Calculated properties

With HSE, we obtain for an interstitial Fe atom in zinc-blende Si0.5Ge0.5 (an ordered alloy, charge +1, spin 3/2, about C3v symmetry, nucleus: Ge with 4 Si at 2.38 to 2.40 Å, 4.89 Å from the atom with the most spin) (remark: the isotropic part lacks core polarization) an isotropic hyperfine coupling A_iso of the ⁷³Ge nucleus of -2.41 MHz and a uniaxial part (A∥ − A_iso)/2 of the Ge-73 hyperfine tensor of -0.47 MHz.
Calculations on an interstitial F atom adjacent to a vacancy in Ge (at the measured lattice, charge -2, spin 1/2, about C1 symmetry, nucleus: Ge with 4 Ge at 2.45 to 2.49 Å, 7.57 Å from the atom with the most spin) with DD-PBE0 on HSE06 geometries (remark: probably depends on the cell's size; sensitive to the k-mesh; the isotropic part lacks core polarization) yield an isotropic hyperfine coupling A_iso of the ⁷³Ge nucleus of -8.02 MHz and a uniaxial part (A∥ − A_iso)/2 of the Ge-73 hyperfine tensor of -1.76 MHz.